DFT results

crystal	case	theory	remark	O 1s binding energy (referenced to the vacuum level of the adsorbate-free surface, calibrated to one measured line) [eV]	O 1s chemical shift referenced to the substrate's own O 1s line [eV]
hydroxylated α-cristobalite SiO2(101) (single silanols, 4.9 OH/nm²)	O atom (in a molecule with no bond to the surface; bonded to H and C; accepting 2 H bonds from O, donating an H bond to O) of intact adsorbed iPrOH, coverage 0.61 × 10¹⁴ cm⁻²	PBEsol ΔSCF on r2SCAN+rVV10 geometries	its lab check passed, but had no case like this	538.68	0.74